- anti-bixbyite trimagnesium dinitride, missing magnesium atom: r2SCAN with HSE06 band edges (+4/+3) charge transition level above the VBM 0.25 eV, (+4/+3) charge transition level below the CBM 2.51 eV, (−1/−2) charge transition level above the VBM 1.66 eV, (−1/−2) charge transition level below the CBM 1.09 eV